diamond cubic silicon, nearest-neighbor Oᵢ–Cᵢ pair, charge +1, spin 1/2, about Cs symmetry, nucleus: Si with 4 Si at 2.33 to 2.36 Å, 5.15 Å from the atom with the most spin, mean of 2 alike
functional: HSE06 hybrid DFT
remark: sensitive to the k-mesh; the isotropic part lacks core polarization
smallest-magnitude principal value of the ²⁹Si hyperfine tensor: -10.2 MHz
intermediate-magnitude principal value of the ²⁹Si hyperfine tensor: -10.5 MHz
²⁹Si A-tensor eigenvalue of greatest magnitude: -16.3 MHz